DFT results

formula, symmetry, case, method, remark, result
Ta2BP, P63/mmc, "(11-20) surface, 8.3 Å film", MGGAC, -, density of states N(E) averaged over approximately EF ± 0.2 eV 0.469 states/eV per atom
ScZr₂Co, Pnma, "(100)-oriented surface, 6.2 Å film", GGA-PBEsol, -, density of states N(E) averaged over approximately EF ± 0.2 eV 1.444 states/eV per atom
Pt3Zn2, P4/mmm, "(110) surface, 7.9 Å film", BEEF-vdW, -, density of states N(E) averaged over approximately EF ± 0.2 eV 0.535 states/eV per atom
FeAlGe, P4/nmm, "(001)-oriented surface, 5.5 Å film", rev-vdW-DF2, -, density of states N(E) averaged over approximately EF ± 0.2 eV 0.877 states/eV per atom
LaAuCu2, R3m, "(11-20) surface, 4.3 Å film", r²SCAN, -, density of states N(E) averaged over approximately EF ± 0.2 eV 0.524 states/eV per atom
LaAlGe (lanthanum aluminum germanide), -, "(110) surface slab, about 8 Å thick, with Ga for the outermost Al", GGA-PBEsol, -, density of states N(E) averaged over approximately EF ± 0.2 eV 0.471 states/eV per atom
Y₈RuCu₂, -, "(110) surface slab, about 10 Å thick (on the ordered crystal's own axes)", TASK, -, density of states N(E) averaged over approximately EF ± 0.2 eV 0.898 states/eV per atom
CuInSn, F-43m, "(110)-oriented surface, 17.8 Å film", GAM, doubtful, density of states N(E) averaged over approximately EF ± 0.2 eV 0.327 states/eV per atom
Fe3Co2Ni, P4mm, "(110) surface, 5.2 Å film", r²SCAN, -, density of states N(E) averaged over approximately EF ± 0.2 eV 0.844 states/eV per atom; electron spin polarization in an energy window around EF -66.01 %; largest local magnetic moment (spin contribution) 3.086 Bohr magnetons
ScPd₂Sn, -, "(10-10) surface slab, about 12 Å thick (on the ordered crystal's own axes), with Ag for the outermost Pd", HSE, -, density of states N(E) averaged over approximately EF ± 0.2 eV 0.434 states/eV per atom
Pt₃Ag, R-3m, "(11-20)-oriented surface, 5.5 Å film", r²SCAN, -, density of states N(E) averaged over approximately EF ± 0.2 eV 1.321 states/eV per atom
CuAl₅, P4/mmm, -, DFT-LDA, -, density of states N(E) averaged over approximately EF ± 0.2 eV 0.365 states/eV per atom
MgAl₂B₆, P6/mmm, "(10-10)-oriented surface, 13.6 Å film", GGA-PBEsol, -, density of states N(E) averaged over approximately EF ± 0.2 eV 0.155 states/eV per atom
FeCoPtNi, R3m, "(11-20)-oriented surface, 5.2 Å film", r²SCAN, -, density of states N(E) averaged over approximately EF ± 0.2 eV 0.852 states/eV per atom; electron spin polarization in an energy window around EF -51.17 %; largest local magnetic moment (spin contribution) 3.284 Bohr magnetons
Mg₈In₃, C2/m, "(001)-oriented surface, 11.1 Å film", DFT-LDA, -, density of states N(E) averaged over approximately EF ± 0.2 eV 0.507 states/eV per atom
TiAu₂Zn₂, Cmcm, "(001)-oriented surface, 6.5 Å film", r2SCAN+SOC, -, density of states N(E) averaged over approximately EF ± 0.2 eV 0.548 states/eV per atom
Zr₂NbRh, P4/mmm, "(110)-oriented surface, 11.6 Å film", r²SCAN, -, density of states N(E) averaged over approximately EF ± 0.2 eV 1.117 states/eV per atom
Mg4Pt5Al, P4/mmm, "(101) surface, 8.6 Å film", r²SCAN, -, density of states N(E) averaged over approximately EF ± 0.2 eV 0.287 states/eV per atom
LaHfAu₂Ga₂, P-6m2, "(11-20)-oriented surface, 6.7 Å film", HSE, -, density of states N(E) averaged over approximately EF ± 0.2 eV 0.533 states/eV per atom
Au₈Sb, I4/mmm, "(110)-oriented surface, 12.6 Å film", rVV10, -, density of states N(E) averaged over approximately EF ± 0.2 eV 0.399 states/eV per atom
Sc₆IrSb₂, P-62m, "(10-10)-oriented surface, 6.6 Å film", rMS-RPBEl, -, density of states N(E) averaged over approximately EF ± 0.2 eV 1.055 states/eV per atom
Co₂PtNi₃Al₆, -, "(100) surface slab, about 12 Å thick ({102} on the underlying tetragonal axes)", HSE, -, density of states N(E) averaged over approximately EF ± 0.2 eV 0.247 states/eV per atom; electron spin polarization in an energy window around EF -4.11 %; largest local magnetic moment (spin contribution) 1.645 Bohr magnetons
YHfCu₄, P4/mmm, "(101)-oriented surface, 9.3 Å film", r2SCAN+SOC, -, density of states N(E) averaged over approximately EF ± 0.2 eV 0.735 states/eV per atom
WMo₂Ge₆, Fmmm, -, r²SCAN, -, density of states N(E) averaged over approximately EF ± 0.2 eV 0.165 states/eV per atom
TiCu₂Al, P6₃/mmc, -, DFT-LDA, -, density of states N(E) averaged over approximately EF ± 0.2 eV 0.440 states/eV per atom
MgHfZrPd, P4mm, "(110)-oriented surface, 11.5 Å film", r2SCAN+SOC, -, density of states N(E) averaged over approximately EF ± 0.2 eV 0.753 states/eV per atom
Ti₃Ta₂C₄, C2/m, "(001)-oriented surface, 6.5 Å film", r2SCAN+SOC, -, density of states N(E) averaged over approximately EF ± 0.2 eV 0.647 states/eV per atom
FeCo₃Ni₃, R3m, "(11-20)-oriented surface, 3.7 Å film", r²SCAN, -, density of states N(E) averaged over approximately EF ± 0.2 eV 0.839 states/eV per atom; electron spin polarization in an energy window around EF -69.15 %; largest local magnetic moment (spin contribution) 3.223 Bohr magnetons
MgY₂Ga₂, P4/mbm, "(100)-oriented surface, 7.3 Å film", DFT-LDA, doubtful, density of states N(E) averaged over approximately EF ± 0.2 eV 1.070 states/eV per atom
Ba₂Ca₃Ag₂, C2/m, "(110)-oriented surface, 8.4 Å film", optB86b-vdW, -, density of states N(E) averaged over approximately EF ± 0.2 eV 1.000 states/eV per atom
MgSc2Pd3, P4/mmm, "(101) surface, 9.3 Å film", BLYP, -, density of states N(E) averaged over approximately EF ± 0.2 eV 0.597 states/eV per atom
BaPtZn, P-6m2, "(11-20) surface, 13.2 Å film", r2SCAN+SOC, doubtful, density of states N(E) averaged over approximately EF ± 0.2 eV 0.359 states/eV per atom